DFT (r2SCAN) run on RhInGa₂ [Cmcm, #63] finished: permittivity at 633 nm (ε1) = 0.07, permittivity at 633 nm (ε2) = 22
DFT (r2SCAN) run on LaPd₃Zn₂ [P6/mmm, #191] finished: permittivity at 633 nm (ε1) = -4.1, permittivity at 633 nm (ε2) = 16
DFT (r2SCAN) run on La₆CuGa₅ [Cmmm, #65] finished: permittivity at 633 nm (ε1) = -2.8, permittivity at 633 nm (ε2) = 23
DFT (r2SCAN) run on Sr₃In₂Si₂ [Immm, #71] finished: permittivity at 633 nm (ε1) = 9.7, permittivity at 633 nm (ε2) = 13
r2SCAN+rVV10 run on BaSc₂Bi₂S [P4/mmm, #123] finished: permittivity at 633 nm (ε1) = 11, permittivity at 633 nm (ε2) = 10
DFT (r2SCAN) run on Sc₂BC₂ [I4/mmm, #139] finished: permittivity at 633 nm (ε1) = 4.1, permittivity at 633 nm (ε2) = 9.2
DFT (r2SCAN) run on HfNbGa₂ [Amm2, #38] finished: permittivity at 633 nm (ε1) = 4.2, permittivity at 633 nm (ε2) = 19
DFT (r2SCAN) run on HfNiIr2 [P4/mmm] finished: permittivity at 633 nm (ε1) = 5.9, permittivity at 633 nm (ε2) = 18
DFT (r2SCAN) run on La₃MgZn₈ [R3m, #160] finished: permittivity at 633 nm (ε1) = -16, permittivity at 633 nm (ε2) = 26
r2SCAN+rVV10 run on PtBi₂ [P31m, #157] finished: permittivity at 633 nm (ε1) = -2.8, permittivity at 633 nm (ε2) = 33
DFT (r2SCAN) run on La₂Pd₄As₃Te [P-4m2, #115] finished: permittivity at 633 nm (ε1) = 1.5, permittivity at 633 nm (ε2) = 15
r2SCAN+rVV10 run on AgCuZnGeTe4 [I-4] finished: permittivity at 633 nm (ε1) = 8.6, permittivity at 633 nm (ε2) = 4.0
DFT (r2SCAN) run on Hf₄Ru₅In [P4/mmm, #123] finished: permittivity at 633 nm (ε1) = 8.7, permittivity at 633 nm (ε2) = 21
DFT (r2SCAN) run on Y₃ZnIn₂ [P-3m1, #164] finished: permittivity at 633 nm (ε1) = -0.89, permittivity at 633 nm (ε2) = 25
DFT (r2SCAN) run on Y₅Ni₂Au₂ [Cmce, #64] finished: permittivity at 633 nm (ε1) = -1.8, permittivity at 633 nm (ε2) = 16
DFT (r2SCAN) run on Y4RhIr2 [R-3m] finished: permittivity at 633 nm (ε1) = -3.6, permittivity at 633 nm (ε2) = 18